The reaction N-H* + MoO2Cl2 → N-MoO2Cl* + HCl (first ligand exchange) on GaN(10-10) surface terminated by one NH2 per top-layer Ga and one H per top-layer N (cell cross-section 0.99 nm² parallel to the surface) was studied in transition-state theory on ωB97M-V//r²SCAN+rVV10 (remark: r2SCAN+rVV10 missed its lab check on barriers; a higher saddle may lie on the way; the products lie above the transition state), where its log10 of the rate constant of crossing the barrier in s⁻¹ (from the adsorbed state, 100 °C) equals 1.0, its log10 of the rate constant of crossing the barrier in s⁻¹ (from the adsorbed state, 200 °C) equals 3.4, its log10 of the rate constant of crossing the barrier in s⁻¹ (from the adsorbed state, 300 °C) equals 4.9 and its log10 of the rate constant of crossing the barrier in s⁻¹ (from the adsorbed state, 400 °C) equals 6.0.
Within transition-state theory on RPBE//r²SCAN+rVV10, the etch step (*Si)2SiCl2 → the surface without it + SiCl2(g) (SiCl2 leaving; once the site has reacted with 1 HCl) on Si(100) 2×1 with both atoms of every dimer bearing one H (simulation cell with a 1.18 nm² cross-section parallel to the surface) (remark: r2SCAN+rVV10 missed its lab check on barriers; a spin crossing wasn't calculated; its electronic state is in doubt; the products lie above the transition state; the saddle may be that of another motion) is found to have a log10 of the rate constant of crossing the barrier in s⁻¹ (25 °C) of -22.0, a log10 of the rate constant of crossing the barrier in s⁻¹ (250 °C) of -6.2 and a log10 of the rate constant of crossing the barrier in s⁻¹ (600 °C) of 2.2.
Within transition-state theory on HSE06-D3(BJ)//r²SCAN+rVV10, the reaction PH2* → PH* + H* (decomposition of an adsorbed fragment; the group's H moves to a surface Si atom that is two bonds from its site, and its P atom bonds to a surface Si atom that is two bonds from its site) at the two atoms of one dimer (Ge-PH2 and Ge-H) on clean Si(001)-(2×1) apart from the reaction site (cell cross-section 2.36 nm² parallel to the surface) (remark: r2SCAN+rVV10 missed its lab check on barriers; a bare dimer is flat rather than buckled in some state) is found to have a log10 of the rate constant of crossing the barrier in s⁻¹ (400 °C) of 5.5, a log10 of the rate constant of crossing the barrier in s⁻¹ (600 °C) of 7.1, a log10 of the rate constant of crossing the barrier in s⁻¹ (800 °C) of 8.2 and a log10 of the rate constant of crossing the barrier in s⁻¹ (1000 °C) of 8.9.
Within transition-state theory on ωB97M-V//r²SCAN+rVV10, the reaction O-Si(SiCl3)Cl2* + H2O → O-Si(SiCl3)Cl(OH)* + HCl (co-reactant's ligand exchange; following O-H* + Si2Cl6 → O-Si(SiCl3)Cl2* + HCl; the grafted Si is bonded to one O of the surface; SiCl3 = trichlorosilyl) on hydroxylated α-cristobalite SiO2(101) with 4.9 single silanols per nm² (cell cross-section 1.63 nm² parallel to the surface) (remark: r2SCAN+rVV10 missed its lab check on barriers) is found to have a log10 of the rate constant of crossing the barrier in s⁻¹ (from the adsorbed state, 300 °C) of 7.5 and a log10 of the rate constant of crossing the barrier in s⁻¹ (from the adsorbed state, 400 °C) of 8.2.
The etch step *OH + *OH → *O + H2O(g) (H2O forming from OH and a neighbouring OH; once the site has reacted with 2 HCl) on clean amorphous HfO2 surface (simulation cell with a 1.19 nm² cross-section parallel to the surface) was studied in transition-state theory on RPBE//r²SCAN+rVV10 (remark: not checked against measurements; one patch of a glass that a learned potential made; the initial surface may have a lower form; the products lie above the transition state), where its log10 of the rate constant of crossing the barrier in s⁻¹ (25 °C) equals -7.2, its log10 of the rate constant of crossing the barrier in s⁻¹ (250 °C) equals 1.5 and its log10 of the rate constant of crossing the barrier in s⁻¹ (600 °C) equals 6.2.
The reaction H* + H* → H2(g) (recombinative desorption) at two bonded surface atoms (Ga-H and N-H) on Al0.25Ga0.75N (10-10) surface, otherwise clean (cell cross-section 1.29 nm² parallel to the surface) was studied in transition-state theory on rev-vdW-DF2//r²SCAN+rVV10 (remark: r2SCAN+rVV10 missed its lab check on barriers; one random arrangement of the alloy), where its log10 of the rate constant of crossing the barrier in s⁻¹ (700 °C) equals 1.5, its log10 of the rate constant of crossing the barrier in s⁻¹ (900 °C) equals 3.6 and its log10 of the rate constant of crossing the barrier in s⁻¹ (1100 °C) equals 5.0.
Within transition-state theory on r²SCAN+rVV10, the etch step (*N)2(*NH)Si(NH2) + HF(g) + NH3(g) → (*N)(*NH)SiF(NH2) + *NH + NH3(g) (HF breaking the Si-N back bond (to *N), with NH3 as the proton's relay) on β-Si3N4(0001) with 6.0 NH2 and 6.0 NH per nm² (1.50 nm² cell) (remark: this method missed its lab check on barriers) is found to have a log10 of the rate constant of crossing the barrier in s⁻¹ (from the adsorbed state, 25 °C) of -17.0, a log10 of the rate constant of crossing the barrier in s⁻¹ (from the adsorbed state, 250 °C) of -4.5 and a log10 of the rate constant of crossing the barrier in s⁻¹ (from the adsorbed state, 600 °C) of 2.2.
The reaction O-H* + AlCl3 → O-AlCl2* + HCl (first ligand exchange) on Ge(100)-(2×1) with one OH and one H per dimer, all OH on the same side of the dimer row (cell cross-section 1.28 nm² parallel to the surface) was studied in transition-state theory on ωB97M-V//r²SCAN+rVV10 with a CCSD(T) cluster correction (remark: r2SCAN+rVV10 missed its lab check on barriers; the products lie above the transition state), where its log10 of the rate constant of crossing the barrier in s⁻¹ (from the adsorbed state, 100 °C) equals 0.7, its log10 of the rate constant of crossing the barrier in s⁻¹ (from the adsorbed state, 200 °C) equals 3.2, its log10 of the rate constant of crossing the barrier in s⁻¹ (from the adsorbed state, 300 °C) equals 4.8 and its log10 of the rate constant of crossing the barrier in s⁻¹ (from the adsorbed state, 400 °C) equals 5.9.
Within transition-state theory on rev-vdW-DF2//r²SCAN+rVV10, the reaction Ni(CO)4 → Ni(CO)3* + CO* (dissociative adsorption) on Ir(111) clean surface (cell cross-section 1.02 nm² parallel to the surface) (remark: r2SCAN+rVV10 missed its lab check on barriers) is found to have a log10 of the rate constant of crossing the barrier in s⁻¹ (from the adsorbed state, 100 °C) of 11.3, a log10 of the rate constant of crossing the barrier in s⁻¹ (from the adsorbed state, 200 °C) of 11.4, a log10 of the rate constant of crossing the barrier in s⁻¹ (from the adsorbed state, 300 °C) of 11.5 and a log10 of the rate constant of crossing the barrier in s⁻¹ (from the adsorbed state, 400 °C) of 11.5.
The ligand transfer F* + HCOOH → HCOO* + HF, which hands HCOO to a top Al atom (originally bonded to 5 F) on α-AlF3(01-12), five-coordinated site (simulation cell with a 1.92 nm² cross-section parallel to the surface) was studied in transition-state theory on rev-vdW-DF2//r²SCAN+rVV10 (remark: r2SCAN+rVV10 missed its lab check on barriers; a lower path may exist), where its log10 of the rate constant of crossing the barrier in s⁻¹ (from the adsorbed state, 150 °C) equals -6.6, its log10 of the rate constant of crossing the barrier in s⁻¹ (from the adsorbed state, 250 °C) equals -3.0 and its log10 of the rate constant of crossing the barrier in s⁻¹ (from the adsorbed state, 350 °C) equals -0.5.
The reaction Co(C5H5)(CO)* → Co(C5H5)* + CO* (further dissociation; following CoCp(CO)2 → Co(C5H5)(CO)* + CO*; the grafted Co is bonded to three Mo of the surface) on Mo(110) clean surface (cell cross-section 1.12 nm² parallel to the surface) was studied in transition-state theory on rev-vdW-DF2//r²SCAN+rVV10 (remark: not checked against measurements; its electronic state is in doubt), where its log10 of the rate constant of crossing the barrier in s⁻¹ (100 °C) equals 9.3, its log10 of the rate constant of crossing the barrier in s⁻¹ (200 °C) equals 10.1, its log10 of the rate constant of crossing the barrier in s⁻¹ (300 °C) equals 10.7 and its log10 of the rate constant of crossing the barrier in s⁻¹ (400 °C) equals 11.1.
Within transition-state theory on r²SCAN+rVV10, the reaction PH2C(CH3)3(g) → PHC(CH3)3* + H* (dissociative adsorption; PHC(CH3)3 goes to the In atom and H to the P atom) at two top atoms that surface each other across a trough (bare In and bare P) on bare InP(110) (calculated in a cell of 1.47 square nanometers) (remark: this method missed its lab check on barriers) is found to have a log10 of the rate constant of crossing the barrier in s⁻¹ (from the adsorbed state, 400 °C) of 8.3, a log10 of the rate constant of crossing the barrier in s⁻¹ (from the adsorbed state, 550 °C) of 9.1 and a log10 of the rate constant of crossing the barrier in s⁻¹ (from the adsorbed state, 700 °C) of 9.7.
The etch step *CuCl + *Cl → CuCl2(g) (the Cu is an adatom, and takes Cl from the terrace) on Cu(100) with a terrace Cl coverage of 5.9 nm⁻² (simulation cell with a 1.01 nm² cross-section parallel to the surface) was studied in transition-state theory on r²SCAN+rVV10 (remark: not checked against measurements; the products lie above the transition state), where its log10 of the rate constant of crossing the barrier in s⁻¹ (25 °C) equals 11.5 and its log10 of the rate constant of crossing the barrier in s⁻¹ (250 °C) equals 12.1.
The reaction O-AlMe(OiPr)* → O-AlMe(OH)* + MeCH=CH2 (alkene elimination; following O-H* + AlMe2(OiPr) → O-AlMe(OiPr)* + CH4; the grafted Al is bonded to one O and one OH of the surface) on α-Al2O3(0001), hydroxylated, 15.3 bridging OH groups/nm² (cell cross-section 1.37 nm² parallel to the surface) was studied in transition-state theory on rev-vdW-DF2//r²SCAN+rVV10 (remark: not checked against measurements), where its log10 of the rate constant of crossing the barrier in s⁻¹ (100 °C) equals -13.7, its log10 of the rate constant of crossing the barrier in s⁻¹ (200 °C) equals -8.1, its log10 of the rate constant of crossing the barrier in s⁻¹ (300 °C) equals -4.5 and its log10 of the rate constant of crossing the barrier in s⁻¹ (400 °C) equals -1.9.
Within transition-state theory on r²SCAN+rVV10, the etch step *Pt + *Br → PtBr(g) (the Pt is an adatom, and takes Br from the terrace) on Pt(111) with a terrace Br coverage of 0.9 nm⁻² (simulation cell with a 1.07 nm² cross-section parallel to the surface) (remark: not checked against measurements; another form of the site takes a further ligand with no barrier; its electronic state is in doubt; the products lie above the transition state; the saddle may be that of another motion) is found to have a log10 of the rate constant of crossing the barrier in s⁻¹ (25 °C) of 7.9, a log10 of the rate constant of crossing the barrier in s⁻¹ (250 °C) of 10.0 and a log10 of the rate constant of crossing the barrier in s⁻¹ (600 °C) of 11.1.
The reaction O-H* + Zr(NMe2)4 → O-Zr(NMe2)3* + HNMe2 (first ligand exchange) on monoclinic ZrO2(-111) ALD starting surface with 4.5 bridging hydroxyls (OH) per nm² (cell cross-section 1.33 nm² parallel to the surface) was studied in transition-state theory on HSE06-D3(BJ)//r²SCAN+rVV10 (remark: r2SCAN+rVV10 missed its lab check on barriers; a higher saddle may lie on the way; a lower path may exist), where its log10 of the rate constant of crossing the barrier in s⁻¹ (from the adsorbed state, 100 °C) equals 9.7, its log10 of the rate constant of crossing the barrier in s⁻¹ (from the adsorbed state, 200 °C) equals 10.4, its log10 of the rate constant of crossing the barrier in s⁻¹ (from the adsorbed state, 300 °C) equals 10.9 and its log10 of the rate constant of crossing the barrier in s⁻¹ (from the adsorbed state, 400 °C) equals 11.2.
Within transition-state theory on rev-vdW-DF2//r²SCAN+rVV10, the etch step *RuO + *O → RuO2(g) (the Ru is an adatom, and takes O from the terrace) on Ru(0001) with 4.0 O per nm² on its terrace (1.01 nm² cell) (remark: not checked against measurements; the products lie above the transition state) is found to have a log10 of the rate constant of crossing the barrier in s⁻¹ (25 °C) of 5.7, a log10 of the rate constant of crossing the barrier in s⁻¹ (250 °C) of 8.9 and a log10 of the rate constant of crossing the barrier in s⁻¹ (600 °C) of 10.5.
Within transition-state theory on rev-vdW-DF2//r²SCAN+rVV10, the reaction H* + H* → H2(g) (recombinative desorption) at the two atoms of one dimer (Si-H and Si-H) on H-covered Si(001)-2×1, with one Sb atom in the nearest like top site that isn't bonded to the site (no H on Sb, 2.36 nm² cell) (remark: r2SCAN+rVV10 missed its lab check on barriers) is found to have a log10 of the rate constant of crossing the barrier in s⁻¹ (400 °C) of -4.9, a log10 of the rate constant of crossing the barrier in s⁻¹ (600 °C) of -0.7, a log10 of the rate constant of crossing the barrier in s⁻¹ (800 °C) of 2.0 and a log10 of the rate constant of crossing the barrier in s⁻¹ (1000 °C) of 3.8.
Within transition-state theory on RPBE//r²SCAN+rVV10, the reaction Ge (adatom) + Si (top layer) → Ge (top layer) + Si (adatom) (an adatom's exchange into the top layer) on bare Si0.75Ge0.25(001)-2×1 surface, epitaxially strained to silicon (−1.0%) (cell cross-section 2.36 nm² parallel to the surface) (remark: not checked against measurements; a spin crossing wasn't calculated; one random arrangement of the alloy) is found to have a log10 of the rate constant of crossing the barrier in s⁻¹ (400 °C) of 3.9, a log10 of the rate constant of crossing the barrier in s⁻¹ (600 °C) of 6.0, a log10 of the rate constant of crossing the barrier in s⁻¹ (800 °C) of 7.3 and a log10 of the rate constant of crossing the barrier in s⁻¹ (1000 °C) of 8.2.
Within transition-state theory on rev-vdW-DF2//r²SCAN+rVV10, the reaction N (adatom) + Si (top layer) → N (top layer) + Si (adatom) (an adatom's exchange into the top layer) on clean Si(001)-2×1 (2.36 nm² cell) (remark: not checked against measurements; a bare dimer is flat rather than buckled in some state; its electronic state is in doubt) is found to have a log10 of the rate constant of crossing the barrier in s⁻¹ (400 °C) of 6.7, a log10 of the rate constant of crossing the barrier in s⁻¹ (600 °C) of 8.2, a log10 of the rate constant of crossing the barrier in s⁻¹ (800 °C) of 9.1 and a log10 of the rate constant of crossing the barrier in s⁻¹ (1000 °C) of 9.7.
The ligand transfer O* + SiF4 → O-SiF3* + F*, which hands F to a top Ga atom (originally bonded to 3 O) on bare β-Ga2O3(010) (1.37 nm² cell) was studied in transition-state theory on HSE06-D3(BJ)//r²SCAN+rVV10 (remark: not checked against measurements; a higher saddle may lie on the way; the saddle covers only a later part of the step; the surface is metastable, as it has a lower form), where its log10 of the rate constant of crossing the barrier in s⁻¹ (from the adsorbed state, 150 °C) equals 10.9, its log10 of the rate constant of crossing the barrier in s⁻¹ (from the adsorbed state, 250 °C) equals 11.3 and its log10 of the rate constant of crossing the barrier in s⁻¹ (from the adsorbed state, 350 °C) equals 11.5.
Within transition-state theory on RPBE//r²SCAN+rVV10, the reaction NH3(g) + H* → NH2* + H2(g) (exchange with a surface group; the molecule's H atom bonds to the surface group's H atom, and the rest of the molecule stays on the surface) at a surface Al atom on H-precovered AlN(0001) (θ_H = 0.75 ML, cell area 1.00 nm²) (remark: not checked against measurements) is found to have a log10 of the rate constant of crossing the barrier in s⁻¹ (from the adsorbed state, 1100 °C) of 8.5, a log10 of the rate constant of crossing the barrier in s⁻¹ (from the adsorbed state, 1350 °C) of 9.3 and a log10 of the rate constant of crossing the barrier in s⁻¹ (from the adsorbed state, 1600 °C) of 9.9.
Within transition-state theory on rev-vdW-DF2//r²SCAN+rVV10, the reaction H* + H* → H2(g) (recombinative desorption) at neighbouring atoms of two dimers in one row (Si-H and Si-H) on otherwise clean pseudomorphic Si0.25Ge0.75(001)-2×1 on Si (−3.0% in-plane strain) (cell cross-section 2.36 nm² parallel to the surface) (remark: r2SCAN+rVV10 missed its lab check on barriers; a state with two lone dangling bonds may have a lower, spin-polarized form; one random arrangement of the alloy) is found to have a log10 of the rate constant of crossing the barrier in s⁻¹ (300 °C) of -1.4, a log10 of the rate constant of crossing the barrier in s⁻¹ (400 °C) of 0.7 and a log10 of the rate constant of crossing the barrier in s⁻¹ (500 °C) of 2.4.
The reaction S (adatom) + Si (top layer) → S (top layer) + Si (adatom) (an adatom's exchange into the top layer) on clean Si(001)-2×1 (2.36 nm² cell) was studied in transition-state theory on RPBE//r²SCAN+rVV10 (remark: not checked against measurements; a bare dimer is flat rather than buckled in some state; its electronic state is in doubt), where its log10 of the rate constant of crossing the barrier in s⁻¹ (400 °C) equals -0.6, its log10 of the rate constant of crossing the barrier in s⁻¹ (600 °C) equals 2.5, its log10 of the rate constant of crossing the barrier in s⁻¹ (800 °C) equals 4.5 and its log10 of the rate constant of crossing the barrier in s⁻¹ (1000 °C) equals 5.9.
Within transition-state theory on r²SCAN+rVV10, the reaction Ru(dmbd)(CO)3 → Ru(dmbd)(CO)2* + CO* (dissociative adsorption; dmbd = 2,3-dimethylbutadiene) on bare Ta(110) (1.23 nm² cell) (remark: this method missed its lab check on barriers) is found to have a log10 of the rate constant of crossing the barrier in s⁻¹ (from the adsorbed state, 100 °C) of 7.0, a log10 of the rate constant of crossing the barrier in s⁻¹ (from the adsorbed state, 200 °C) of 8.2, a log10 of the rate constant of crossing the barrier in s⁻¹ (from the adsorbed state, 300 °C) of 9.1 and a log10 of the rate constant of crossing the barrier in s⁻¹ (from the adsorbed state, 400 °C) of 9.6.
The reaction HfCl4 → HfCl3* + Cl* (dissociative adsorption) on Cu2O(111) surface, no adsorbates or surface termination groups (cell cross-section 1.24 nm² parallel to the surface) was studied in transition-state theory on r²SCAN+rVV10 (remark: this method missed its lab check on barriers; the reference surface relaxed to a lower form), where its log10 of the rate constant of crossing the barrier in s⁻¹ (from the adsorbed state, 100 °C) equals 9.4, its log10 of the rate constant of crossing the barrier in s⁻¹ (from the adsorbed state, 200 °C) equals 10.3, its log10 of the rate constant of crossing the barrier in s⁻¹ (from the adsorbed state, 300 °C) equals 10.8 and its log10 of the rate constant of crossing the barrier in s⁻¹ (from the adsorbed state, 400 °C) equals 11.2.
The reaction CH3* + H* → CH4(g) (recombinative desorption) at an atom of a step's edge and a top atom bonded to it (Si-CH3 and C-H) on stepped 4H-SiC(000-1) surface with bilayer steps, H-terminated except at the reaction site (cell cross-section 2.62 nm² parallel to the surface) was studied in transition-state theory on ωB97M-V//r²SCAN+rVV10 (remark: r2SCAN+rVV10 missed its lab check on barriers), where its log10 of the rate constant of crossing the barrier in s⁻¹ (1100 °C) equals 0.7, its log10 of the rate constant of crossing the barrier in s⁻¹ (1350 °C) equals 2.7 and its log10 of the rate constant of crossing the barrier in s⁻¹ (1600 °C) equals 4.2.
The reaction As (second layer) + Si (top layer) → As (top layer) + Si (second layer) (direct exchange between the top two layers; the two bonded atoms swap places directly, with no adatom or vacancy to help) on 2×1-reconstructed clean Si(001) surface at +1.5% biaxial in-plane strain (cell cross-section 2.44 nm² parallel to the surface) was studied in transition-state theory on HSE06-D3(BJ)//r²SCAN+rVV10 (remark: not checked against measurements; a bare dimer is flat rather than buckled in some state; its electronic state is in doubt; on this stretched face a flat dimer may be lower), where its log10 of the rate constant of crossing the barrier in s⁻¹ (400 °C) equals 3.4, its log10 of the rate constant of crossing the barrier in s⁻¹ (600 °C) equals 5.5, its log10 of the rate constant of crossing the barrier in s⁻¹ (800 °C) equals 6.8 and its log10 of the rate constant of crossing the barrier in s⁻¹ (1000 °C) equals 7.8.
The etch step *Ti + *OH + HCl(g) → *Ti-Cl + H2O(g) (HCl turning OH into H2O, with its Cl going to Ti; once the site has reacted with 1 HCl) on bare tetragonal SrTiO3(001), TiO2-ended (1.21 nm² cell) was studied in transition-state theory on rev-vdW-DF2//r²SCAN+rVV10 (remark: not checked against measurements; a barrierless path may exist; the barrier may be largely the molecule's release from another site; the products lie above the transition state), where its log10 of the rate constant of crossing the barrier in s⁻¹ (from the adsorbed state, 25 °C) equals 6.0, its log10 of the rate constant of crossing the barrier in s⁻¹ (from the adsorbed state, 250 °C) equals 9.1 and its log10 of the rate constant of crossing the barrier in s⁻¹ (from the adsorbed state, 600 °C) equals 10.7.
The reaction In (adatom) + Ga (top layer) → In (top layer) + Ga (adatom) (an adatom's exchange into the top layer) on clean GaAs(110) (1.35 nm² cell) was studied in transition-state theory on r²SCAN+rVV10 (remark: not checked against measurements), where its log10 of the rate constant of crossing the barrier in s⁻¹ (400 °C) equals 1.8, its log10 of the rate constant of crossing the barrier in s⁻¹ (550 °C) equals 3.8 and its log10 of the rate constant of crossing the barrier in s⁻¹ (700 °C) equals 5.2.